* amorphous InGaZnO4 with a low mass density of 5.53 g cm⁻³, In atom (neighbours O at 2.07, 2.14, 2.32 and 2.52 Å; H at 1.69 Å; nearest metal Zn at 3.17 Å; 1.69 Å from the defect) at an O vacancy holding two H (charge 0; as two H on metals; the missing O was bonded to 2 In and 2 Zn; nearest metals In at 2.0 Å, Zn at 2.2 Å, In at 2.3 Å, Zn at 2.5 Å and Zn at 3.5 Å): r²SCAN ΔSCF (remark: not checked against measurements; a learned potential made the glass) core-level In 3d binding-energy shift (relative to its element's mean in the defect-free film) -0.02 eV
* amorphous In-Ga-Zn-O (In:Ga:Zn = 2:1:1), In atom (with a share of the trapped electrons; neighbours O at 2.10, 2.17, 2.24 and 2.35 Å; nearest metal In at 2.91 Å; 3.29 Å from the defect) at interstitial H (charge -1; as a hydroxyl; nearest metals Zn at 2.4 Å, Ga at 2.9 Å, In at 2.9 Å, In at 2.9 Å and In at 3.0 Å): LAK ΔSCF on r²SCAN geometries (remark: not checked against measurements; a learned potential made the glass; it may ionize in a larger cell; metals trap two of the electrons, and in HSE06 such forms are almost never as stable as charge +1; without the cell's charged background, about 0.2 eV higher per unit of positive charge) core-level In 3d binding-energy shift (relative to its element's mean in the defect-free film) -0.64 eV
* amorphous In-Ga-Zn-O (In:Ga:Zn = 4:2:3), In atom (neighbours O at 2.01, 2.03, 2.11 and 2.11 Å; nearest metal Zn at 3.20 Å; 2.57 Å from the defect) at an O vacancy (charge +2; the missing O was bonded to 2 In and 1 Zn; nearest metals Zn at 2.0 Å, In at 2.4 Å, In at 2.6 Å, In at 3.1 Å and Zn at 3.1 Å): LAK ΔSCF on r²SCAN geometries (remark: not checked against measurements; a learned potential made the glass; without the cell's charged background, about 0.2 eV higher per unit of positive charge) core-level In 3d binding-energy shift (relative to its element's mean in the defect-free film) 0.61 eV
* amorphous In-Ga-Zn oxide (In:Ga:Zn = 10:1:1), nearest metal to an H on metal at an O vacancy holding two H (charge +2): HSE06 ΔSCF on r²SCAN geometries (remark: not checked against measurements; a learned potential made the glass; without the cell's charged background, about 0.2 eV higher per unit of positive charge) core-level In 3d binding-energy shift (relative to its element's mean in the defect-free film, mean over 4 sites where that is In) 0.34 eV, core-level In 3d binding-energy shift (relative to its element's mean in the defect-free film, lowest of 4 sites where that is In) 0.21 eV, core-level In 3d binding-energy shift (relative to its element's mean in the defect-free film, highest of 4 sites where that is In) 0.69 eV
* amorphous In-Ga-Zn-O (In:Ga:Zn = 4:1:1), In atom (with a share of the trapped electrons; neighbours O at 2.22, 2.26, 2.30, 2.34 and 2.35 Å; nearest metal Zn at 2.60 Å; 2.82 Å from the defect) at interstitial H (charge -1; as a hydroxyl; nearest metals Zn at 2.5 Å, In at 2.8 Å, In at 2.8 Å, Ga at 3.0 Å and Ga at 3.1 Å): HSE06 ΔSCF on r²SCAN geometries (remark: not checked against measurements; a learned potential made the glass; it may ionize in a larger cell; metals trap two of the electrons, and in HSE06 such forms are almost never as stable as charge +1; without the cell's charged background, about 0.2 eV higher per unit of positive charge) core-level In 3d binding-energy shift (relative to its element's mean in the defect-free film) -0.58 eV
* CuAu-I ordered In0.5Ga0.5As, O-on-As substitution, In and Ga in alternate (001) planes (the real alloy is mostly random), charge +1, atom: In with 1 O at 2.22 Å and 3 As at 2.62 to 2.68 Å, 2.2 Å from the defect: PBEsol ΔSCF on r²SCAN geometries (remark: such values missed their lab check, which had only other elements; one k-point can split like atoms by about 0.3 eV) core-level In 3d binding-energy shift (relative to the perfect crystal) 0.46 eV
* In2O3 in the amorphous phase, In atom (neighbours O at 2.05, 2.11, 2.16 and 2.28 Å; H at 1.88 Å; nearest metal In at 3.10 Å; 1.88 Å from the defect) at an O vacancy holding one H (charge +1; as H on metal; the missing O was bonded to 4 In; nearest metals In at 2.2 Å, In at 2.2 Å, In at 2.4 Å, In at 2.6 Å and In at 3.6 Å): LAK ΔSCF on r²SCAN geometries (remark: not checked against measurements; a learned potential made the glass; includes a lasting rearrangement of the glass; without the cell's charged background, about 0.2 eV higher per unit of positive charge) core-level In 3d binding-energy shift (relative to its element's mean in the defect-free film) -0.02 eV
* amorphous In-Ga-Zn oxide (In:Ga:Zn = 2:1:2), In atom (neighbours O at 2.05, 2.11, 2.16 and 2.19 Å; H at 1.87 Å; nearest metal Zn at 3.07 Å; 1.87 Å from the defect) at an O vacancy holding two H (charge 0; as two H on metals; the missing O was bonded to 3 In and 1 Ga; nearest metals Ga at 1.9 Å, In at 2.3 Å, In at 2.6 Å, In at 2.6 Å and Ga at 3.3 Å): LAK ΔSCF on r²SCAN geometries (remark: not checked against measurements; a learned potential made the glass) core-level In 3d binding-energy shift (relative to its element's mean in the defect-free film) -0.15 eV
* In-Zn-O in the amorphous phase (In:Zn at. ratio 2:1), In atom (neighbours O at 2.10, 2.12, 2.12 and 2.18 Å; H at 1.75 Å; nearest metal In at 3.22 Å; 1.75 Å from the defect) at interstitial H (charge -1; as H on metal; nearest metals In at 1.8 Å, In at 1.9 Å, Zn at 2.9 Å, In at 3.0 Å and Zn at 3.4 Å): r²SCAN ΔSCF (remark: not checked against measurements; a learned potential made the glass; usually not the lowest form at this charge; without the cell's charged background, about 0.2 eV higher per unit of positive charge) core-level In 3d binding-energy shift (relative to its element's mean in the defect-free film) -0.17 eV